Calculated properties

- Mg5Cd2Se7 (Immm): GGA-PBEsol electron band mass 0.33 m_0
- Pb$_{6}$S$_{5}$Se (#12): RPBE (remark: doubtful) electron band mass 0.14 m_0
- rhombohedral BiGeSbTe4 (R3m): optB88-vdW electron band mass 0.17 m_0
- rhombohedral AlInGa2O6 (R3, rhombohedral): GGA-PBE electron band mass 0.23 m_0
- InGaSe$_{2}$ (#186), 2D form, 1-layer-thick film: DFT-LDA electron band mass 0.15 m_0
- rhombohedral molybdenum disulphide, 2D form, 2 ML: rev-vdW-DF2 electron band mass 0.47 m_0
- InAlMgO$_{4}$ (#160): GGA-PBEsol electron band mass 0.30 m_0
- beta-zirconium nitride bromide: PBE+D3(BJ) electron band mass 0.85 m_0
- I-Cu2WS4 (I-42m), sheet, 3 layers: PBE+D3(BJ) electron band mass 0.75 m_0
- Sn$_{5}$ZnO$_{6}$ (#25): vdW-DF electron band mass 0.44 m_0
- ZrSn$_{2}$S$_{3}$Se$_{3}$ (#8): GLLB-SC electron band mass 0.79 m_0
- TiSiCO$_{6}$ (#3): GGA-PBEsol electron band mass 2.46 m_0
- W2Se3S (Cm), sheet, 1 layer: GLLB-SC electron band mass 0.40 m_0
- ScLaBiFeO$_{6}$ (#146): r2SCAN+rVV10 (remark: not the ground state; doubtful) electron band mass 2.71 m_0
- Mg2SnS3 (Immm): GGA-PBE electron band mass 0.39 m_0
- Bi$_{3}$SbSeTe$_{5}$ (#8), 2D form, 1-layer-thick film: r2SCAN+rVV10 electron band mass 0.12 m_0
- Mn$_{2}$SO$_{3}$ (#26): GGA-PBEsol (remark: doubtful: the gap is so narrow that the bands may be inverted) electron band mass 0.48 m_0
- TeSe$_{5}$ (#5): LAK electron band mass 0.23 m_0
- Mg$_{2}$Sc$_{2}$InGaC$_{4}$ (#121): GGA-PBE electron band mass 0.22 m_0
- KNa$_{2}$Cl$_{3}$ (#71): WC electron band mass 0.41 m_0
- InGaS$_{2}$ (#164), 2D form, 3 ML: PBE+D3 electron band mass 0.20 m_0
- coccinite (mercuric iodide): PBE+D3(BJ) electron band mass 0.18 m_0 [measured: HgI2 (phase not stated): electron mass 0.37 m_e (single crystal, in the basal plane, 1.2 K, cyclotron resonance)]
- InGa$_{5}$Se$_{4}$S$_{2}$ (#8), 2D form, 2 ML: DFT-LDA electron band mass 0.15 m_0
- Si3H (P-3m1), sheet, 2 layers: WC electron band mass 0.21 m_0
- monoclinic InGaAl2Sb4 (Pm, monoclinic): DFT-LDA (remark: doubtful: the gap is so narrow that the bands may be inverted) electron band mass 0.05 m_0
- CdAsSe$_{3}$ (#148): rVV10 electron band mass 0.12 m_0
- LaYTa$_{2}$O$_{8}$ (#3): GGA-PBE electron band mass 1.79 m_0
- Na$_{3}$LiS$_{4}$ (#187): GGA-PBE electron band mass 0.43 m_0
- Ti$_{2}$GeO$_{6}$ (#21): r2SCAN meta-GGA (remark: doubtful) electron band mass 1.63 m_0
- AlGa$_{5}$P$_{2}$As$_{4}$ (#1): GGA-PBEsol electron band mass 0.07 m_0
- K$_{8}$TiPbO$_{8}$ (#1): AM05 electron band mass 0.92 m_0
- GaTeCl (#58), 2D form, 1-layer-thick film: SCAN electron band mass 0.30 m_0